Calculated properties

At the DFT (LDA) level, perovskite SrTiO₃ with 1 Ti replaced by Sc and 1 O by F in a supercell of 4 formula units (lowest-energy config. found, stress = 0, SG Pm, pseudocubic a ≤ b ≤ c, single domain, 0 K, const. strain) (remark: the same calculation in r2SCAN+rVV10 missed its lab check; functionals disagree on how polar it is; the cell is polar, so this may be a frozen ferroelectric's response; omits the quantum motion that keeps real SrTiO3 non-polar) shows a lowest principal static permittivity of 106, a middle principal static permittivity of 124 and a highest principal static permittivity of 790.

At the DD-PBE0 on HSE06 geometries level, the Mg_Ga-V_O associate in monoclinic Ga₂O₃ (charge 0, spin 1/2, on the O site with 3 Ga at a mean 1.91 Å and the Ga site with 6 O at a mean 2.00 Å, about C1 symmetry, nucleus: O with 3 Ga at 1.84 to 1.95 Å, 1.84 Å from the atom with the most spin) (remark: this charge is never the stable one) shows an isotropic ¹⁷O hyperfine coupling a of -48.6 MHz, an axial ¹⁷O hyperfine coupling b (A∥ = a + 2b) of -10.3 MHz, a quadrupole coupling eQVzz/h of ¹⁷O of 6.73 MHz and a net spin on the atom (in its Voronoi cell) of 0.062 electrons.

At the LAK on r²SCAN geometries level, a Zn atom (neighbours O at 1.94, 1.97, 2.00 and 2.37 Å; nearest metal Ga at 2.84 Å; 2.07 Å from the defect) at an O vacancy (charge +1; the missing O was bonded to 1 Ga and 3 Zn; nearest metals Ga at 1.7 Å, Zn at 2.1 Å, Zn at 2.4 Å, Zn at 2.7 Å and Zn at 3.3 Å) in amorphous indium gallium zinc oxide with an atomic ratio of In:Ga:Zn = 1:3:6 (remark: a learned potential made the glass; this form is never the stable one in HSE06) shows a net s spin on the atom (in its PAW sphere) of 0.004 electrons, a net p spin on the atom (in its PAW sphere) of 0.004 electrons and a net d spin on the atom (in its PAW sphere) of 0.013 electrons.

According to r²SCAN+rVV10, polar orthorhombic (Pca21) ZrO₂ with Ti on 6.25% of the cation sites ((001) layer biaxially strained by +1%, one Zr₃₀Ti₂O₆₄ quasirandom cell, no configurational averaging) has a volume per cation site of 34.13 Å³, a mean polar displacement of the anions from their fluorite sites of 0.258 Å and a mean in-plane stress (positive if tensile) of 3.6 GPa.

According to r²SCAN+rVV10, a Ga atom (bonded to 3 F) of gaseous gallium trifluoride (GaF3) (isolated, in vacuum) has a bond length Ga-F of 1.72 Å.

At the r²SCAN+rVV10//rev-vdW-DF2 level, the reaction Ni(acac)2* → Ni(CH3C(O)CC(CH3)O)(acac)* + H* on Al/Ni-terminated NiAl(110) precovered with 1.8 acac per nm² (1.64 nm² cell, acac: acetylacetonate) (remark: the same calculation in rev-vdW-DF2 missed its lab check on clean surfaces' barriers) shows an activation barrier from the adsorbed reactant of 1.34 eV and an energy of the transition state relative to the gas-phase reactant of -0.83 eV.

At the ωB97M-V/SMD//B3LYP-D4 level, the second intermediate in the aqueous cleavage of the B-O bond of B(OH)2-OPO(OH)2 (a cluster model of borophosphosilicate glass) by water (3 further explicit waters, in pure water, associative path; at this point: adduct) shows a B-O Wiberg bond order (bond to the leaving group) of 0.68, an intrinsic atomic orbital charge on the central B of 0.90 e and an intrinsic atomic orbital charge on the leaving O of -0.88 e.

At the optB88-vdW//rev-vdW-DF2 level, CH₃O on the Si-terminated (111) surface of NiSi₂ (remark: the same calculation in rev-vdW-DF2 missed its lab check) shows a formation energy (against CH4(g), H2O(g) and H2(g)) of -0.26 eV.